First-principles data

Ga2GeSe [I-42d] was studied in PET-OMAD-S (machine-learned potential), where its elastic constant C44 equals 35.58 GPa, its Poisson's ratio (Hill average) equals 0.283, its longitudinal speed of sound in a polycrystal equals 4.221 km/s, its transverse speed of sound in a polycrystal equals 2.322 km/s and its elastic Debye temperature equals 268.8 K.
FeMnBaAs2 [I-4m2] was studied in PET-OMat-S (machine-learned potential) (remark: doubtful: it relaxed to a cell whose proportions differ from the given one's by over 8%), where its elastic constant C44 equals 39.51 GPa, its Poisson's ratio (Hill average) equals 0.204, its longitudinal speed of sound in a polycrystal equals 3.981 km/s, its transverse speed of sound in a polycrystal equals 2.428 km/s and its elastic Debye temperature equals 289.9 K.
Within PET-OMAD-S (machine-learned potential), Zn2Au2MgBa [P-3m1] is found to have an elastic constant C44 of 17.79 GPa, a Poisson's ratio (Hill average) of 0.329, a longitudinal speed of sound in a polycrystal of 3.218 km/s, a transverse speed of sound in a polycrystal of 1.623 km/s and an elastic Debye temperature of 193.8 K.
Al2NiRu2 [I4mm] was studied in PET-OMat-S (machine-learned potential), where its elastic constant C44 equals 121.6 GPa, its Poisson's ratio (Hill average) equals 0.307, its longitudinal speed of sound in a polycrystal equals 6.184 km/s, its transverse speed of sound in a polycrystal equals 3.261 km/s and its elastic Debye temperature equals 460.7 K.
Within PET-MAD-S 1.6 (machine-learned potential), Zn2Rh3Zr [P-3m1] is found to have an elastic constant C44 of 65.68 GPa, a Poisson's ratio (Hill average) of 0.318, a longitudinal speed of sound in a polycrystal of 5.227 km/s, a transverse speed of sound in a polycrystal of 2.700 km/s and an elastic Debye temperature of 367.9 K.
Within PET-OMat-S (machine-learned potential), SrB2C2 [P4/mbm] is found to have an elastic constant C44 of 49.99 GPa, a Poisson's ratio (Hill average) of 0.214, a longitudinal speed of sound in a polycrystal of 8.072 km/s, a transverse speed of sound in a polycrystal of 4.869 km/s and an elastic Debye temperature of 699.5 K.
Within MACE-MPA-0+D3(BJ) (machine-learned potential), Ag2CdSiTe4 [I-42m] is found to have an elastic constant C44 of 14.83 GPa, a Poisson's ratio (Hill average) of 0.388, a longitudinal speed of sound in a polycrystal of 3.162 km/s, a transverse speed of sound in a polycrystal of 1.351 km/s and an elastic Debye temperature of 144.6 K.
Within PET-OMAD-S (machine-learned potential), PdRb2Br4Cl2 [I4/mmm] is found to have an elastic constant C44 of 8.29 GPa, a Poisson's ratio (Hill average) of 0.282, a longitudinal speed of sound in a polycrystal of 2.275 km/s, a transverse speed of sound in a polycrystal of 1.253 km/s and an elastic Debye temperature of 134.7 K.
Al2LaC2 [P-3m1] was studied in MACE-MPA-0 (machine-learned potential), where its elastic constant C44 equals 92.78 GPa, its Poisson's ratio (Hill average) equals 0.244, its longitudinal speed of sound in a polycrystal equals 6.979 km/s, its transverse speed of sound in a polycrystal equals 4.062 km/s and its elastic Debye temperature equals 556.0 K.
Al2CuSc3 [P4/mmm] was studied in SevenNet-0 (machine-learned potential), where its elastic constant C44 equals 29.70 GPa, its Poisson's ratio (Hill average) equals 0.388, its longitudinal speed of sound in a polycrystal equals 4.622 km/s, its transverse speed of sound in a polycrystal equals 1.981 km/s and its elastic Debye temperature equals 251.0 K.
GaNb4C3 [P63/mmc] was studied in PET-OMAD-S (machine-learned potential), where its elastic constant C44 equals 140.4 GPa and its Poisson's ratio (Hill average) equals 0.255.
Within SG4, BaSrO2 [P4/mmm] is found to have an elastic constant C44 of 41.55 GPa, a Poisson's ratio (Hill average) of 0.269, a longitudinal speed of sound in a polycrystal of 5.027 km/s, a transverse speed of sound in a polycrystal of 2.826 km/s and an elastic Debye temperature of 351.1 K.
Within PBEsol, AgAuSb [F-43m] is found to have an elastic constant C44 of 8.18 GPa, a Poisson's ratio (Hill average) of 0.469, a longitudinal speed of sound in a polycrystal of 3.120 km/s, a transverse speed of sound in a polycrystal of 0.755 km/s and an elastic Debye temperature of 91.46 K.
Zr2Hf5C7 [I4/mmm] was studied in PET-OMat-S (machine-learned potential), where its elastic constant C44 equals 150.6 GPa and its Poisson's ratio (Hill average) equals 0.212.
Within EAM (force field), Mo3Ta2 [R-3m] is found to have an elastic constant C44 of 93.62 GPa, a Poisson's ratio (Hill average) of 0.314, a longitudinal speed of sound in a polycrystal of 5.260 km/s, a transverse speed of sound in a polycrystal of 2.739 km/s and an elastic Debye temperature of 358.4 K.
Within SevenNet-0 (machine-learned potential), Al3FeSc4 [P4/mmm] is found to have an elastic constant C44 of 29.56 GPa, a Poisson's ratio (Hill average) of 0.391, a longitudinal speed of sound in a polycrystal of 5.592 km/s, a transverse speed of sound in a polycrystal of 2.365 km/s and an elastic Debye temperature of 300.5 K.
Within MACE-MPA-0 (machine-learned potential), PbCaS2 [P4/mmm] is found to have an elastic constant C44 of 20.50 GPa, a Poisson's ratio (Hill average) of 0.282, a longitudinal speed of sound in a polycrystal of 4.251 km/s, a transverse speed of sound in a polycrystal of 2.341 km/s and an elastic Debye temperature of 263.9 K.
Cr2ZnC [R-3m] was studied in MACE-MPA-0 (machine-learned potential), where its elastic constant C44 equals 60.38 GPa, its Poisson's ratio (Hill average) equals 0.256, its longitudinal speed of sound in a polycrystal equals 5.959 km/s, its transverse speed of sound in a polycrystal equals 3.411 km/s and its elastic Debye temperature equals 504.0 K.
Sn4AgSe5 [I4/m] was studied in PET-OMAD-S (machine-learned potential), where its elastic constant C44 equals 10.15 GPa, its Poisson's ratio (Hill average) equals 0.348, its longitudinal speed of sound in a polycrystal equals 3.460 km/s, its transverse speed of sound in a polycrystal equals 1.672 km/s and its elastic Debye temperature equals 192.4 K.
Ga3In2Sb5 [I-4m2] was studied in PBEsol, where its elastic constant C44 equals 31.79 GPa, its Poisson's ratio (Hill average) equals 0.274, its Vickers hardness (empirical estimate) equals 3.802 GPa, its longitudinal speed of sound in a polycrystal equals 3.793 km/s, its transverse speed of sound in a polycrystal equals 2.115 km/s and its elastic Debye temperature equals 223.4 K.
Within MACE-MPA-0 (machine-learned potential), Cu2AgCo2 [P3m1] is found to have an elastic constant C44 of 28.47 GPa and a Poisson's ratio (Hill average) of 0.347.
Within PET-OMat-S (machine-learned potential), Au2AgAl [P4/mmm] is found to have an elastic constant C44 of 42.23 GPa and a Poisson's ratio (Hill average) of 0.406.
MnMoP2 [P63/mmc] was studied in MACE-MPA-0 (machine-learned potential), where its elastic constant C44 equals 168.3 GPa, its Poisson's ratio (Hill average) equals 0.226, its longitudinal speed of sound in a polycrystal equals 6.973 km/s, its transverse speed of sound in a polycrystal equals 4.151 km/s and its elastic Debye temperature equals 575.9 K.
Within PBEsol0, KHI2 [I4/mcm] is found to have an elastic constant C44 of 4.08 GPa, a Poisson's ratio (Hill average) of 0.271, a longitudinal speed of sound in a polycrystal of 2.278 km/s, a transverse speed of sound in a polycrystal of 1.277 km/s and an elastic Debye temperature of 131.2 K.